Calculated properties

- amorphous In-Zn oxide (In:Zn = 1:5), In atom (bonded to 5 O; 3.11 Å from the defect) at interstitial H (charge +1; as a hydroxyl; nearest metals Zn at 2.4 Å, Zn at 2.5 Å, Zn at 2.5 Å, Zn at 2.6 Å and Zn at 2.6 Å): r2SCAN (remark: not checked against measurements; a learned potential made the glass; includes a lasting rearrangement of the glass; without the cell's charged background, about 0.2 eV higher per unit of positive charge; with the core hole its sign may differ) initial-state indium 1s core-electron binding energy minus its mean value in the film without defects -0.36 eV, initial-state indium 1s core-electron binding energy minus that of the same atom without the defect -0.20 eV
- non-crystalline In2O3, In atom (bonded to 5 O; to 6 O without the defect; 2.24 Å from the defect) at an O vacancy (charge +2; the missing O was bonded to 4 In; nearest metals In at 2.2 Å, In at 2.6 Å, In at 2.7 Å, In at 2.8 Å and In at 3.6 Å): r2SCAN (remark: not checked against measurements; a learned potential made the glass; includes a lasting rearrangement of the glass; without the cell's charged background, about 0.2 eV higher per unit of positive charge; with the core hole its sign may differ) initial-state indium 1s core-electron binding energy minus its mean value in the film without defects 0.14 eV, initial-state indium 1s core-electron binding energy minus that of the same atom without the defect 0.35 eV
- amorphous InGaZnO4 (cooled at 270 K/ps), In atom (bonded to 6 O; 3.85 Å from the defect) at an O vacancy with one H 3.5 Å away (charge -1; as H on metal; the missing O was bonded to 1 In and 3 Zn; the metals nearest to the vacant site are In at 1.6 Å, In at 1.8 Å, Zn at 2.0 Å, Zn at 3.6 Å and In at 3.9 Å): r2SCAN (remark: not checked against measurements; a learned potential made the glass; metals trap two of the electrons, and in HSE06 such forms are almost never as stable as charge +1; includes a lasting rearrangement of the glass; without the cell's charged background, about 0.2 eV higher per unit of positive charge; with the core hole its sign may differ) initial-state indium 1s core-electron binding energy minus its mean value in the film without defects -0.19 eV, initial-state indium 1s core-electron binding energy minus that of the same atom without the defect 0.04 eV
- amorphous In-Ga-Zn oxide (In:Ga:Zn = 2:1:1), In atom (bonded to 6 O; 2.88 Å from the defect) at interstitial H (charge +1; as a hydroxyl; nearest metals In at 2.5 Å, In at 2.5 Å, Ga at 2.5 Å, Ga at 2.5 Å and In at 2.9 Å): r2SCAN (remark: not checked against measurements; a learned potential made the glass; without the cell's charged background, about 0.2 eV higher per unit of positive charge; with the core hole its sign may differ) initial-state indium 1s core-electron binding energy minus its mean value in the film without defects 0.37 eV, initial-state indium 1s core-electron binding energy minus that of the same atom without the defect 0.12 eV
- a-In-Ga-O (cation ratio In:Ga = 1:2), In atom (bonded to 5 O; to 6 O without the defect; 2.30 Å from the defect) at an O vacancy with one H 2.7 Å away (charge -1; as H on metal; the missing O was bonded to 1 In and 2 Ga; the metals nearest to the vacant site are Ga at 0.8 Å, In at 2.3 Å, Ga at 2.8 Å, Ga at 3.2 Å and Ga at 3.5 Å): r2SCAN (remark: not checked against measurements; a learned potential made the glass; metals trap two of the electrons, and in HSE06 such forms are almost never as stable as charge +1; without the cell's charged background, about 0.2 eV higher per unit of positive charge; with the core hole its sign may differ) initial-state indium 1s core-electron binding energy minus its mean value in the film without defects -0.36 eV, initial-state indium 1s core-electron binding energy minus that of the same atom without the defect 0.29 eV
- amorphous multicomponent oxide with In, Ga and Zn cations in a mole ratio of 2:1:3, In atom (bonded to 5 O; 3.78 Å from the defect) at interstitial H (charge -1; as H on metal; nearest metals Ga at 1.6 Å, In at 2.1 Å, In at 2.9 Å, Zn at 3.4 Å and Ga at 3.7 Å): r2SCAN (remark: not checked against measurements; a learned potential made the glass; usually not the lowest form at this charge; includes a lasting rearrangement of the glass; without the cell's charged background, about 0.2 eV higher per unit of positive charge; with the core hole its sign may differ) initial-state indium 1s core-electron binding energy minus its mean value in the film without defects 0.00 eV, initial-state indium 1s core-electron binding energy minus that of the same atom without the defect 0.18 eV
- amorphous In-Zn oxide (In:Zn = 2:1), In atom (bonded to 5 O; 2.53 Å from the defect) at an O vacancy (charge +2; the missing O was bonded to 3 In; nearest metals In at 2.1 Å, In at 2.5 Å, In at 2.8 Å, Zn at 3.0 Å and Zn at 3.3 Å): r2SCAN (remark: not checked against measurements; a learned potential made the glass; includes a lasting rearrangement of the glass; without the cell's charged background, about 0.2 eV higher per unit of positive charge; with the core hole its sign may differ) initial-state indium 1s core-electron binding energy minus its mean value in the film without defects 0.20 eV, initial-state indium 1s core-electron binding energy minus that of the same atom without the defect 0.05 eV
- a-In-Zn-O (cation ratio In:Zn = 1:3), In atom (bonded to 5 O; to 6 O without the defect; 2.38 Å from the defect) at an O vacancy (charge +2; the missing O was bonded to 1 In and 4 Zn; nearest metals Zn at 2.0 Å, Zn at 2.1 Å, Zn at 2.3 Å, In at 2.4 Å and Zn at 3.0 Å): r2SCAN (remark: not checked against measurements; a learned potential made the glass; includes a lasting rearrangement of the glass; without the cell's charged background, about 0.2 eV higher per unit of positive charge; with the core hole its sign may differ) initial-state indium 1s core-electron binding energy minus its mean value in the film without defects 0.32 eV, initial-state indium 1s core-electron binding energy minus that of the same atom without the defect -0.02 eV
- amorphous In-Ga oxide (In:Ga = 1:5), In atom (bonded to 6 O; 3.79 Å from the defect) at an O vacancy holding one H (charge -1; as H on metal; the missing O was bonded to 3 Ga; nearest metals Ga at 1.8 Å, Ga at 1.8 Å, Ga at 2.0 Å, Ga at 3.3 Å and Ga at 3.6 Å): r2SCAN (remark: not checked against measurements; a learned potential made the glass; metals trap two of the electrons, and in HSE06 such forms are almost never as stable as charge +1; without the cell's charged background, about 0.2 eV higher per unit of positive charge; with the core hole its sign may differ) initial-state indium 1s core-electron binding energy minus its mean value in the film without defects -0.41 eV, initial-state indium 1s core-electron binding energy minus that of the same atom without the defect -0.02 eV
- amorphous multicomponent oxide with In, Ga and Zn cations in a mole ratio of 2:1:2, In atom (bonded to 4 O; 3.57 Å from the defect) at an O vacancy holding one H (charge +1; as H on metal; the missing O was bonded to 1 In, 1 Ga and 1 Zn; nearest metals Ga at 1.9 Å, Zn at 2.2 Å, Zn at 2.7 Å, In at 3.0 Å and Ga at 3.7 Å): r2SCAN (remark: not checked against measurements; a learned potential made the glass; without the cell's charged background, about 0.2 eV higher per unit of positive charge; with the core hole its sign may differ) initial-state indium 1s core-electron binding energy minus its mean value in the film without defects 0.21 eV, initial-state indium 1s core-electron binding energy minus that of the same atom without the defect 0.07 eV
- amorphous multicomponent oxide with In, Ga and Zn cations in a mole ratio of 3:1:1, In atom (bonded to 5 O; 3.00 Å from the defect) at interstitial H (charge -1; as H on metal; nearest metals In at 1.8 Å, In at 2.3 Å, In at 2.7 Å, In at 3.0 Å and Ga at 3.2 Å): r2SCAN (remark: not checked against measurements; a learned potential made the glass; usually not the lowest form at this charge; without the cell's charged background, about 0.2 eV higher per unit of positive charge; with the core hole its sign may differ) initial-state indium 1s core-electron binding energy minus its mean value in the film without defects -0.10 eV, initial-state indium 1s core-electron binding energy minus that of the same atom without the defect -0.17 eV
- amorphous multicomponent oxide with In, Ga and Zn cations in a mole ratio of 10:1:1, In atom (bonded to 5 O; 3.89 Å from the defect) at interstitial H (charge -1; as a hydroxyl; nearest metals In at 2.4 Å, In at 2.5 Å, In at 2.7 Å, In at 2.9 Å and Ga at 3.2 Å): r2SCAN (remark: not checked against measurements; a learned potential made the glass; it may ionize in a larger cell; metals trap two of the electrons, and in HSE06 such forms are almost never as stable as charge +1; includes a lasting rearrangement of the glass; without the cell's charged background, about 0.2 eV higher per unit of positive charge; with the core hole its sign may differ) initial-state indium 1s core-electron binding energy minus its mean value in the film without defects -0.04 eV, initial-state indium 1s core-electron binding energy minus that of the same atom without the defect 0.15 eV
- amorphous multicomponent oxide with In, Ga and Zn cations in a mole ratio of 1:3:2, In atom (bonded to 4 O; to 5 O without the defect; 2.30 Å from the defect) at an O vacancy (charge +2; the missing O was bonded to 2 In, 1 Ga and 1 Zn; nearest metals Zn at 2.2 Å, In at 2.3 Å, In at 2.3 Å, Ga at 2.9 Å and Ga at 3.2 Å): r2SCAN (remark: not checked against measurements; a learned potential made the glass; without the cell's charged background, about 0.2 eV higher per unit of positive charge; with the core hole its sign may differ) initial-state indium 1s core-electron binding energy minus its mean value in the film without defects 0.16 eV, initial-state indium 1s core-electron binding energy minus that of the same atom without the defect 0.41 eV
- amorphous In-Ga oxide (In:Ga = 2:1), In atom (bonded to 6 O; 3.75 Å from the defect) at an O vacancy (charge +2; the missing O was bonded to 2 In and 1 Ga; nearest metals Ga at 2.0 Å, In at 2.3 Å, In at 2.6 Å, Ga at 2.9 Å and Ga at 3.7 Å): r2SCAN (remark: not checked against measurements; a learned potential made the glass; without the cell's charged background, about 0.2 eV higher per unit of positive charge; with the core hole its sign may differ) initial-state indium 1s core-electron binding energy minus its mean value in the film without defects 0.24 eV, initial-state indium 1s core-electron binding energy minus that of the same atom without the defect 0.04 eV
- amorphous multicomponent oxide with In, Ga and Zn cations in a mole ratio of 2:3:1, In atom (bonded to 6 O; 3.52 Å from the defect) at an O vacancy (charge +2; the missing O was bonded to 1 In and 2 Ga; nearest metals Ga at 2.3 Å, Ga at 2.4 Å, In at 2.6 Å, Zn at 2.8 Å and Ga at 3.1 Å): r2SCAN (remark: not checked against measurements; a learned potential made the glass; includes a lasting rearrangement of the glass; without the cell's charged background, about 0.2 eV higher per unit of positive charge; with the core hole its sign may differ) initial-state indium 1s core-electron binding energy minus its mean value in the film without defects -0.23 eV, initial-state indium 1s core-electron binding energy minus that of the same atom without the defect 0.11 eV
- amorphous multicomponent oxide with In, Ga and Zn cations in a mole ratio of 1:4:1, In atom (bonded to 5 O; 3.41 Å from the defect) at interstitial H (charge -1; as a hydroxyl; nearest metals Zn at 2.4 Å, Ga at 2.5 Å, Zn at 2.6 Å, Ga at 2.6 Å and In at 3.1 Å): r2SCAN (remark: not checked against measurements; a learned potential made the glass; metals trap two of the electrons, and in HSE06 such forms are almost never as stable as charge +1; includes a lasting rearrangement of the glass; without the cell's charged background, about 0.2 eV higher per unit of positive charge; with the core hole its sign may differ) initial-state indium 1s core-electron binding energy minus its mean value in the film without defects -0.06 eV, initial-state indium 1s core-electron binding energy minus that of the same atom without the defect -0.10 eV